Computed values

## GaCsBr4 (space group Pnma, no. 62), neutral V_Cs, relative to the pure elements, supercell of 24 atoms
optB88-vdW results
remark: doubtful: it includes the strain energy of another functional's geometry
formation energy: 5.51 eV

## SnIn3Cu4 (space group Pmm2, no. 25), neutral V_Sn, relative to the pure elements, supercell of 32 atoms
HSE06 results
remark: doubtful: it includes the strain energy of another functional's geometry
formation energy: 1.14 eV

## SnSiGe2 (space group P3m1, no. 156), neutral V_Ge (next to 3 Ge and 1 Sn), relative to the pure elements, supercell of 32 atoms
PBEsol+D3(BJ) results
remark: doubtful
formation energy: 1.96 eV

## Ti2NbTa3C6 (space group P3m1, no. 156), neutral V_C (site 2 of 6), relative to the pure elements, supercell of 48 atoms
HSE06 results
remark: doubtful: it includes the strain energy of another functional's geometry
formation energy: 0.59 eV

## MgMo2Si2 (space group P4/mbm), neutral Mo vacancy, 30-atom cell, from the pure elements
LDA results
remark: doubtful: it includes the strain energy of another functional's geometry
formation energy: 2.03 eV

## InAl2PSb2 (space group P3m1), neutral P vacancy, 54-atom cell, from the pure elements
r²SCAN results
formation energy: 2.14 eV

## RhRu3Y4 (space group P4/mmm, no. 123), neutral V_Ru (site 1 of 3), relative to the pure elements, supercell of 32 atoms
PBEsol results
formation energy: 0.56 eV

## HfNb2IrO8 (space group Cmmm), neutral O interstitial, 24-atom cell, from the pure elements
HSE06 results
remark: doubtful: it includes the strain energy of another functional's geometry
formation energy: -0.09 eV

## SnCd3K2P4 (space group P1, no. 1), neutral Cd_K (6-fold site), relative to the pure elements, supercell of 30 atoms
PET-MAD-S 1.6 (machine-learned potential) results
formation energy: 2.23 eV

## W5Ta3C3N5 (space group Pm, no. 6), neutral V_N (site 4 of 5), relative to the pure elements, supercell of 32 atoms
r²SCAN results
formation energy: 0.89 eV

## GaNiV (space group P6_3/mmc, no. 194), neutral v_Ga, relative to the pure elements, supercell of 36 atoms
r²SCAN results
formation energy: 1.28 eV

## Sn3GeSi6 (space group Cm), neutral Ge-on-Si antisite (site 1 of 6), 30-atom cell, from the pure elements
PBEsol results
formation energy: -0.10 eV

## ZrHf3Sb2As2 (space group P3m1, no. 156), neutral Sb_As (next to 6 Hf), relative to the pure elements, supercell of 32 atoms
HSE06 results
remark: doubtful: it includes the strain energy of another functional's geometry
formation energy: 1.56 eV

## W2TaTi (space group P4mm, no. 99), neutral W_Ti, relative to the pure elements, supercell of 32 atoms
r2SCAN+SOC results
remark: doubtful: it includes the strain energy of another functional's geometry
formation energy: -0.54 eV

## LaCsTe2 (space group R-3m, no. 166), neutral V_Cs, relative to the pure elements, supercell of 28 atoms
PBEsol results
formation energy: 3.00 eV

## Ca2HfIr3 (space group P63/mmc), neutral Ca vacancy, 36-atom cell, from the pure elements
PBEsol results
formation energy: 2.37 eV

## Ca2Pt4Ga3Al (space group P-4m2), neutral Ca vacancy, 30-atom cell, from the pure elements
PBEsol results
formation energy: 3.37 eV

## GaBa6Sb2 (space group P31m, no. 157), neutral Ga_i, relative to the pure elements, supercell of 27 atoms
PET-OMat-S (machine-learned potential) results
formation energy: -0.34 eV

## Hf3Zr3IrSb2 (space group P31m), neutral Zr-on-Hf antisite, 27-atom cell, from the pure elements
PBEsol results
formation energy: -0.05 eV

## AlIn3As2Sb2 (space group Amm2, no. 38), neutral Sb_Al, relative to the pure elements, supercell of 32 atoms
SevenNet-l3i5 (machine-learned potential) results
formation energy: 1.33 eV

## Sn2InCu (space group P4/mmm, no. 123), neutral V_In, relative to the pure elements, supercell of 32 atoms
PBEsol results
formation energy: 0.35 eV

## Pb4S3Te (space group Amm2, no. 38), neutral V_Te, relative to the pure elements, supercell of 32 atoms
MS2 results
remark: doubtful: it includes the strain energy of another functional's geometry
formation energy: 2.09 eV

## Ni5MnSb (space group P4/mmm, no. 123), neutral V_Sb, relative to the pure elements, supercell of 28 atoms
PET-OMat-S (machine-learned potential) results
formation energy: 3.17 eV

## SnPbS2 (space group P-1, no. 2), neutral V_Pb, relative to the pure elements, supercell of 32 atoms
HSE06 results
remark: doubtful: it includes the strain energy of another functional's geometry
formation energy: 0.87 eV

## Al4GaIn2P7 (space group Cm, no. 8), neutral Ga_Al (site 3 of 4), relative to the pure elements, supercell of 28 atoms
r²SCAN results
formation energy: 0.48 eV

## La8P3Se5 (space group R-3m, no. 166), neutral P_Se (site 3 of 3), relative to the pure elements, supercell of 32 atoms
PET-MAD-S 1.6 (machine-learned potential) results
formation energy: 0.95 eV

## Nb2Ta4HfC7 (space group C2/m, no. 12), neutral Ta_Nb, relative to the pure elements, supercell of 28 atoms
r²SCAN results
formation energy: -0.10 eV

## Rh3Sc2Y (space group P4/mmm, no. 123), neutral V_Rh (13-fold site), relative to the pure elements, supercell of 24 atoms
AM05 results
remark: doubtful: it includes the strain energy of another functional's geometry
formation energy: 2.07 eV

## PtTa (space group Pmma, no. 51), neutral V_Pt (site 1 of 2), tantalum-rich, 24 atoms/cell
BLYP results
remark: doubtful: it includes the strain energy of another functional's geometry
formation energy: 1.36 eV

## Mg7In (space group C2/m), neutral In-on-Mg antisite (next to 2 In and 10 Mg), 32-atom cell, Mg-rich
r²SCAN results
formation energy: 0.13 eV

## ZnAuNb4C2 (space group P-6m2, no. 187), neutral Nb_Au, relative to the pure elements, supercell of 32 atoms
PBEsol results
formation energy: 0.60 eV

## Zn4Mg4S7Se (space group Pm, no. 6), neutral V_S (site 2 of 7), relative to the pure elements, supercell of 32 atoms
PBEsol results
formation energy: 3.82 eV